α-cristobalite SiO₂ (101) with silanol number αOH = 4.9 nm⁻² (single silanols), Si atom (in C3H9O5Si; bonded to 3 O, and to O of the surface) of the adsorbed product of the step O-SiMe(OMe)2* + O3 → O-Si(OMe)2(OOOMe)* (earlier: SiMe(OMe)3 binds at O-H and loses OMe as MeOH), θ = 0.61 nm⁻² by PBEsol ΔSCF on r²SCAN+rVV10 geometries (remark: its lab check passed, but had no case like this; the product may have lower forms) -> Si 2p3/2 BE (vs. E_vac of the adsorbate-free surface, one-point calibration to experiment) 108.35 eV, silicon 2p3/2 core-electron binding energy shift (ΔCEBE) from the same level in the substrate -0.05 eV
amorphous multicomponent oxide with In, Ga and Zn cations in a mole ratio of 2:3:1, Ga atom (bonded to 5 O and 1 H; to 6 O without the defect; 2.16 Å from the defect) at an O vacancy holding one H (charge +1; as H on metal; the missing O was bonded to 2 In and 2 Ga; nearest metals Ga at 1.9 Å, Ga at 2.2 Å, In at 2.4 Å, In at 2.4 Å and Zn at 3.5 Å) by LAK on r²SCAN geometries (remark: such values missed their lab check; a learned potential made the glass) -> C_Q (e²qQ/h) of ⁷¹Ga 16.9 MHz